Computed values

Task: estimate the r²SCAN+rVV10 result for yttrium(III) telluride in C2/m.
Answer: mass per unit volume 5.42 g/cc, decomposition energy (negative if stable) 136 meV/atom and cohesive energy 4.79 eV/atom

Task: estimate the r²SCAN+rVV10 result for SO3 in Cc.
Answer: mass per unit volume 2.62 g/cc, decomposition energy (negative if stable) 18 meV/atom and cohesive energy 4.05 eV/atom
When SO3 (gamma, Pna21) is measured, the density is 2290 kg/m³, or 2.29 g/cm³ (263 K). When SO3 (phase not stated) is measured, the cohesive energy is 1480.8 kJ/mol (enthalpy of atomisation at 298 K).

Task: estimate the GGA-PBE result for OsBeSi in I4mm.
Answer: mean atomic volume 11.5 Å³ per atom

Q: What does HSE06 give for Ag5CsS2Te in P4/mmm?
A: The calculated band-gap energy is 0.00 eV.

Task: estimate the r²SCAN+U+rVV10 result for Br6MnPo in Fdd2.
Answer: mean atomic volume 31.9 Å³ per atom

Task: estimate the the learned potential PET-OMATPES, at its own relaxed structure and not DFT's result for Be4Ni2Ti3Tl in P4/mmm.
Answer: equilibrium volume predicted by a machine-learned interatomic potential 12.56 Å³ per atom, MLIP formation energy (MLIP-relaxed structures) -0.161 eV/atom and formation energy with respect to competing phases, with relaxations and energies from the same ML interatomic potential 153 meV/atom

Q: What does r²SCAN+rVV10 give for RbYTe4 in P4/nbm?
A: The mean atomic volume is 35.0 Å³ per atom.

Task: estimate the rev-vdW-DF2 result for paraelectric SbSI in Pnma.
Answer: net magnetic moment μ 0.00 Bohr magnetons per atom

Q: What does r²SCAN give for Eu2Lu4Al5 in I4/mmm?
A: The net magnetic moment μ is 1.35 Bohr magnetons per atom.

Task: estimate the r²SCAN result for B6Cr2Th in Immm.
Answer: net magnetic moment μ 0.00 Bohr magnetons per atom

Q: What does GGA-PBE give for Al3PdTb2 in Pmna?
A: The mean atomic volume is 19.8 Å³ per atom.

Task: estimate the r²SCAN result for CTaV in P3m1.
Answer: mass per unit volume 10.92 g/cc, decomposition energy (negative if stable) 53 meV/atom, cohesive energy 7.32 eV/atom and N(E_F) 0.30 per eV per atom